* LaGaPb in No. 194, on the lattice of LaCuPb: PBEsol mean distance to the nearest neighbour 2.889 Å, mean distance from the Ga site to its 3 nearest neighbours 2.665 Å
* CeMg in No. 221, +1.6% uniaxial strain along [001]: PW91 (remark: doubtful) density of states within about 0.2 eV of the Fermi level 3.466 states/eV per atom